DFT-r2SCAN gives tetragonal HfVSi(100) (space group P4/nmm) (7.2 Å thick layer) an E_vac − E_F of 4.2 eV.
DFT-PBEsol predicts that lead on the antimony site (Pb_Sb) in a sheet of InSbTe3 (dopant: Pb, 14.3%) (remark: doubtful) has an E_vac − E_F of 4.9 eV.
DFT-PBE gives the (100) surface of AuCu (space group Pmmn) (4.2 Å film) an E_vac − E_F of 4.9 eV.
DFT-r2SCAN gives orthorhombic TiNbGe4(010) (space group Amm2) (9.3 Å thick layer) an E_vac − E_F of 4.5 eV.
DFT (LDA) predicts that the (001) surface of rock-salt ScN (space group Fm-3m) (11.3 Å film) has an E_vac − E_F of 3.8 eV.
revPBE predicts that a (111) film of Ni3Fe (about 10 Å thick) has an E_vac − E_F of 4.6 eV.
BLYP gives cubic MoNiSi(110) (space group F-43m) (9.8 Å thick layer) an E_vac − E_F of 4.1 eV.
DFT-PBE predicts that cubic CoMn(110) (space group Pm-3m) (6.0 Å thick layer) has an E_vac − E_F of 4.7 eV.
DFT-PBE gives orthorhombic WMo(100) (space group Cmmm) (6.3 Å thick layer) an E_vac − E_F of 4.0 eV.
DFT-PBE gives orthorhombic TaWN2(100) (space group Imm2) (7.3 Å thick layer) an E_vac − E_F of 4.6 eV.
DFT-PBE gives orthorhombic WMo3N2(010) (space group Imm2) (4.2 Å thick layer) an E_vac − E_F of 3.8 eV.
DFT-PBE gives orthorhombic Ni2CuSn(100) (space group Ama2) (4.3 Å thick layer) an E_vac − E_F of 4.5 eV.